DFT results

Within DFT (PBEsol), carbon interstitial at the 40.5° asymmetric Σ23 grain boundary (5 -14 3)/(-5 -13 6) in body-centered cubic molybdenum (site ranked 52 of 82 from the most stable by a learned potential, 0.66 solute atoms per nm²) (remark: not checked against measurements) is found to have a segregation energy from its most stable site in bulk Mo (negative if bound) of -0.94 eV.